Calculated properties

crystal, space group, functional, net magnetic moment μ [μ_B/atom]
LiPuF4, I41/a, r2SCAN+U, 0.00